Computed values

TiNbPdZn (P4mm, #99), neutral Pd monovacancy (V_Pd), 32-atom cell, from the pure elements; PBEsol; E_f 2.38 eV
La3Y3ScSe8 (R-3m, #166), neutral Se monovacancy (V_Se) (5-fold site), 30-atom cell, from the pure elements; r2SCAN; E_f 4.78 eV
AgNCO (R3m, #160), neutral N monovacancy (V_N), 32-atom cell, from the pure elements; PBEsol (remark: doubtful: the cell's symmetry or starting geometry may have kept it from a lower structure); E_f 1.62 eV
PtCu (I41/amd, #141), neutral Cu monovacancy (V_Cu), 32-atom cell, Pt-rich; MACE-MPA-0 (machine-learned potential); E_f 1.10 eV
Hf6Ta2C5N3 (Pm, #6), neutral N monovacancy (V_N) (site 2 of 3), 32-atom cell, from the pure elements; PET-OMAD-S (machine-learned potential); E_f 2.79 eV
Hf3Zr3AlBi2 (P-62m, #189), neutral antisite Zr on the Bi sublattice (Zr_Bi), 27-atom cell, from the pure elements; PBEsol; E_f 2.98 eV
La3RhAl3Ge2 (P31m), neutral Ge vacancy, 27-atom cell, from the pure elements; r2SCAN; E_f 2.16 eV
Y3AuAl3Si2 (P31m, #157), neutral antisite Au on the Y sublattice (Au_Y), 54-atom cell, from the pure elements; r2SCAN; E_f 2.19 eV
MgTiPt6 (P4/mmm, #123), neutral Ti monovacancy (V_Ti), 32-atom cell, from the pure elements; PBEsol; E_f 4.86 eV
Y8Ru (P-62m, #189), neutral Y monovacancy (V_Y) (13-fold site), 27-atom cell, Y-rich; HSE06 (remark: doubtful: it includes the strain energy of another functional's geometry); E_f 1.88 eV
FePtCu (Imm2, #44), neutral Cu monovacancy (V_Cu), 27-atom cell, from the pure elements; r2SCAN+rVV10 (remark: doubtful: it includes the strain energy of another functional's geometry); E_f 1.32 eV
UNI, neutral I monovacancy (V_I) in a sheet, 24-atom cell, from the pure elements; PET-OMat-S (machine-learned potential); E_f 2.48 eV